Ge2PbSe4Sn (Pm), (001) biaxial strain, ε∥ = +2.25%, ε⊥ = 0
functional: rVV10
remark: doubtful
electron band mass: 0.34 m0

Ag3AsS3 (silver thioarsenite) (C2/c), uniaxial strain ε = -1% along [001]
functional: DFT-LDA
electron band mass: 0.46 m0

Si5GeN8 (Pm), -2.4% biaxial strain in the (100) plane, other dimensions held
functional: AM05
electron band mass: 0.77 m0

AlN4Sc2Y (Cm)
functional: r²SCAN+D3(BJ)-ATM
electron band mass: 0.30 m0